AuClCs₂I₂Rb₂ in P2/m was studied in PBEsol (remark: doubtful: two programs disagree under PBEsol), where its mh* (harmonic average over directions) equals 1.149 m_0.

Within r²SCAN+D3(BJ), ZrS2 in P63mc is found to have a cell volume per atom of 23.0 Å^3/atom.

Au₂MgSe₄Si in Pmn2₁ was studied in PBEsol, where its lowest zone-center optical phonon frequency (negative if imaginary) equals 22.63 cm⁻¹.

AlO₈ScTa₂ in Imm2 was studied in r2SCAN, where its lattice parameter along the a axis equals 6.588 Å, its b equals 6.616 Å, its unit cell dimension c equals 6.101 Å, its mass per unit volume equals 7.017 g/cm3 and its average nearest-neighbor distance equals 1.950 Å.

C₅Si₄Ti in I-4 was studied in PBEsol, where its cell volume per atom equals 10.8 Å^3/atom.

Within rev-vdW-DF2, Cl₄HgPb₂ in C2/m is found to have a cell volume per atom of 36.5 Å^3/atom.

Within HISS, In2Ga3Al2As7 in R3m is found to have a calculated bandgap energy of 1.17 eV.

MoNb in Cmm2 was studied in HSE06 (remark: doubtful: it includes the strain energy of another functional's geometry), where its formation energy equals -0.07 eV atom⁻¹.

Within optB86b-vdW, potassium tribromide in P-1 (remark: doubtful: it includes the strain energy of another functional's geometry) is found to have a formation energy of -1.18 eV atom⁻¹.

Within MACE-MPA-0+D3(BJ) (machine-learned potential), Hf₂N₂S in Immm is found to have a cell volume per atom of 16.4 Å^3/atom.

CdMn₂O₆Ti in R3 (same cell size and shape as CdMn₂SnO₆) was studied in N12-SX, where its calculated bandgap energy equals 2.30 eV.

Within PET-MAD-S 1.6 (machine-learned potential), CGe2Pb4Si in I-42m is found to have an elastic stiffness c44 of 29.60 GPa, a maximum zone-centre vibrational frequency of the computational cell of 449.3 cm⁻¹, an enthalpy of mixing ΔH_mix from the I-42m end members CGe₂Si₅ and CGe₂Pb₅ of 166.4 meV per atom, a Poisson's ratio (Hill) of 0.303, a longitudinal wave velocity of the polycrystalline aggregate of 3.319 km/s and a S-wave velocity of the polycrystalline material of 1.766 km/s.

Cu₃MoZn₂ in P4/mmm was studied in LDA, where its cell volume per atom equals 12.2 Å^3/atom.

CuSe₃SrY in P2₁/m was studied in PBEsol, where its B0 equals 52 GPa.

Within SevenNet-0 (machine-learned potential), Cr3N2 in R-3m is found to have a B0 of 453 GPa.

Al₅As₂P₂Sb in I-4m2 was studied in PBEsol, where its B0 equals 73 GPa.

Within PET-OMat-S (machine-learned potential), Au₅La in P6/mmm is found to have a cell volume per atom of 21.5 Å^3/atom.

Hf3NbCN3 in P4/mmm was studied in HSE06, where its calculated bandgap energy equals 0.00 eV.

AlLaPdZn₂ in Imm2 was studied in PBEsol, where its Debye characteristic temperature from elastic data equals 219.8 K.

Within r²SCAN+rVV10, Nb5Ru in P4/mmm (+0.8% uniaxial strain along [100]) is found to have a near-Fermi-level density of states (DOS, window half-width ≈ 0.2 eV) of 0.762 states/eV per atom.

CuMg₅Y in P4/mmm was studied in PET-OMat-S (machine-learned potential), where its formation energy equals -0.05 eV atom⁻¹.

Within r2SCAN, GaRuSr₂ in R3m (under 1.5 GPa pressure) is found to have a cell volume per atom of 31.2 Å^3/atom.

Within HSE06, C₄CaN₄S₄Sn in C2 is found to have a cell volume per atom of 19.1 Å^3/atom.

Within vdW-DF2, AsIn₄P₂Sb in P3m1 (remark: without LO-TO splitting) is found to have a maximum zone-center phonon frequency (no LO-TO splitting) of 270 cm⁻¹.

Bi2O2Se in I4/mmm (-1% uniaxial strain along [100]) was studied in PET-OMat-S (machine-learned potential), where its E_strain equals 0.757 meV per atom and its uniaxial stress (+ tensile, − compressive) equals -1.174 GPa.

AlGaN₆Y₄ in C2/m was studied in optB88-vdW, where its formation energy equals -1.63 eV atom⁻¹.

Ge₂Si₂VW in C2/m was studied in r2SCAN, where its near-Fermi-level density of states (DOS, window half-width ≈ 0.2 eV) equals 0.333 states/eV per atom, its directionally averaged bare plasma frequency equals 3.789 eV and its direction-averaged resistivity scaling figure of merit (ρ0λ) equals 16.96 10⁻¹⁶ Ω m².

AlNiPtTi in F-43m (under 8 GPa pressure) was studied in PBEsol, where its cell volume per atom equals 13.2 Å^3/atom.

ScCo2Si2 in I4/mmm was studied in HSE06 (remark: doubtful: it includes the strain energy of another functional's geometry), where its formation energy equals -0.65 eV atom⁻¹.

full-Heusler Co₂GaMn ((111) in-plane biaxial strain of +2%, no out-of-plane cell relaxation) was studied in r2SCAN, where its average nearest-neighbor distance equals 2.457 Å, its shortest bond length from Ga to its first coordination sphere equals 2.457 Å and its maximum first-shell Ga–neighbour separation r_max equals 2.502 Å.

TiCuZnAl in Pmmm was studied in PBEsol, where its near-Fermi-level density of states (DOS, window half-width ≈ 0.2 eV) equals 0.684 states/eV per atom and its avg. Fermi velocity vF equals 3.631 10⁵ m/s.

Within AM05, BaYTe2F in P4/mmm is found to have a conduction-band effective mass of 0.24 m_0.